First-principles data

Compound & Symmetry & Theory & Remark & Mean altermagnetic spin-splitting energy calculated with the HSE06 hybrid functional [eV] \\
\hline
CoF3 & Pnma & a study of an altermagnet's splitting in HSE06 (with r²SCAN+U's k-mesh correction) & - & 0.012 \\
orthorhombic chromium(III) fluoride & Fddd & a study of an altermagnet's splitting in HSE06 (with r²SCAN+U's k-mesh correction) & from a coarse k-mesh & 0.037 \\